Calculated properties

Sc5Li3O8 (P-4m2, No. 115); DFT-r2SCAN; net magnetization 0.00 μB/atom
RhMn4S8 (R3m, No. 160); DFT-r2SCAN; net magnetization 0.38 μB/atom
Ni3AlO6 (R3); DFT-r2SCAN (remark: the magnetic order is undecided); net magnetization 0.30 μB/atom
Mo2La3O10 (P1, No. 1); r²SCAN+U (remark: the magnetic order is undecided); net magnetization 0.07 μB/atom
MoTiN2 (P6_3/mmc, No. 194); DFT-r2SCAN; net magnetization 0.00 μB/atom
NbTaC2 (C2/m, No. 12); DFT-r2SCAN; net magnetization 0.00 μB/atom
Zr5Ge3 (P63/mcm); DFT-r2SCAN; net magnetization 0.00 μB/atom
Fe3Co4 (I4/mmm); DFT-r2SCAN; net magnetization 2.29 μB/atom